Simulation summary

InGaZnO$_{4}$ in the amorphous phase, In atom (bonded to 4 O and 1 H; to 5 O without the defect; 1.88 Å from the defect) at interstitial H (charge -1; as H on metal; nearest metals Ga at 1.8 Å, In at 1.9 Å, Ga at 2.7 Å, Zn at 3.0 Å and In at 3.1 Å)
functional: HSE06 on r2SCAN geometries
remark: such values missed their lab check, which had only other elements; a learned potential made the glass; usually not the lowest form at this charge
¹¹⁵In quadrupolar coupling constant C_Q: -216 MHz